First-principles data

AgOCN [P21/m] / r²SCAN+rVV10 / mean phonon frequency ⟨ω⟩ for Ag atoms: 83 cm^-1 / mean phonon frequency ⟨ω⟩ for C atoms: 870 cm^-1 / mean phonon frequency ⟨ω⟩ for O atoms: 444 cm^-1 / mean phonon frequency ⟨ω⟩ for N atoms: 592 cm^-1
RbPt(SO4)2 [P-1] / r2SCAN / mean phonon frequency ⟨ω⟩ for Rb atoms: 71 cm^-1 / mean phonon frequency ⟨ω⟩ for Pt atoms: 147 cm^-1 / mean phonon frequency ⟨ω⟩ for S atoms: 645 cm^-1 / mean phonon frequency ⟨ω⟩ for O atoms: 513 cm^-1
BaAg2GeSe2S2 [C2] / r²SCAN+rVV10 / mean phonon frequency ⟨ω⟩ for Ba atoms: 81 cm^-1 / mean phonon frequency ⟨ω⟩ for S atoms: 231 cm^-1
LiTa3O8 [C2/c] / r2SCAN / mean phonon frequency ⟨ω⟩ for Ta atoms: 177 cm^-1